Computed values

HSE06 with spin-orbit coupling predicts that Cs$_{2}$GeI$_{6}$Sn in Amm2, #38 has a Rashba coefficient of the conduction edge in HSE06 of 2.01 eV Å, a share of the conduction edge's spins on one axis in HSE06 of 100 %, an overall share of the conduction edge's spins on one axis in HSE06 of 80 %, a valley splitting of the valence edge in HSE06 of 0.000 meV and an excess of the least direct gap over the band gap with spin-orbit coupling in HSE06 of 0.01 eV.

HSE06 with spin-orbit coupling gives I$_{6}$PbTe in P312, #149 a Rashba coefficient of the conduction edge in HSE06 of 0.13 eV Å, a Rashba coefficient of the valence edge in HSE06 of 0.37 eV Å, an overall share of the conduction edge's spins on one axis in HSE06 of 53 %, an excess of the least direct gap over the band gap with spin-orbit coupling in HSE06 of 0.01 eV, an overall share of the valence edge's spins on one axis in HSE06 of 41 % and a valley splitting of the valence edge in HSE06 of 0.000 meV.